First-principles data

| compound | space group | case | functional | remark | E_surf [J m⁻²] |
|---|---|---|---|---|---|
| HfMoP2 (010) | Imm2 | slab thickness = 3.4 Å | PET-MAD-S 1.6 (machine-learned potential) | - | 2.06 |
| MoN | P63/mmc | (11-20) surface, 5.7 Å film | GGA-PBEsol | doubtful: it includes the strain energy of another functional's geometry | 2.71 |